H-terminated Si(100)-(2×1) (one H per dimer atom), band of the Si-Si stretch of Si bonded to C, two Cl and Si (mixed with the symmetric Si-Cl stretch of Cl bonded to Si; motion of the slab's own bonds; one mode per cell) at the reacting site after the step Si-H* + Si(nPr)Cl3 → Si-Si(nPr)Cl2* + HCl, 1.2 nm² surface cell by rev-vdW-DF2 (remark: the product may have lower forms) → harmonic wavenumber 429 cm-1
α-cristobalite SiO2(101) with a single-silanol density of 4.9 nm⁻², loss peak (mostly the O-H stretch of weakly hydrogen-bonded OH bonded to Si) in the infrared difference spectrum (after less before, reacting groups only, field normal to the surface, 20 cm-1 line width) of the step O-H* + MoOCl4 → O-MoOCl3* + HCl, 1.6 nm² surface cell by r2SCAN+rVV10 (remark: such values missed their lab check in r2SCAN+rVV10; the product may have lower forms) → harmonic wavenumber 3697 cm-1